We ran LDA on substitutional chlorine on the oxygen site (Cl_O) (next to 2 Cu and 1 V) in Cu2MgO8V2 (space group C2/m, #12) (1 in 16) (remark: not the ground state) and found that its electronic DOS in a window of about ±0.4 eV centered on the Fermi energy is 0.164 states/eV per atom, its degree of spin polarisation around E_F is -54.18 %, its net μ_spin per cell is 2.996 Bohr magnetons and its highest spin magnetic moment among all atomic sites is 0.518 Bohr magnetons.
We ran vdW-DF2 on a neutral native oxygen interstitial (O_i) in BiGaO3 (space group P-1, #2) (30-atom cell) and found that its theoretical electronic gap between occupied and empty levels is 1.391 eV.